## pyrite FeS2 (space group Pa-3, No. 205)
revTPSS results
orientation-averaged shear modulus G: 143 GPa
tensile modulus (isotropic): 330 GPa
isotropic Poisson ratio ν: 0.158
C11: 417 GPa
C12: 33.1 GPa
C13: 33.1 GPa
experiment: shear modulus 125.8 GPa (pyrite, isotropic mean value for mineral), Young's modulus 299.9 GPa (pyrite), Poisson's ratio 0.15 (pyrite), C11 381.8 GPa (pyrite, single crystal, 298 K), C12 31 GPa (pyrite, single crystal, 298 K)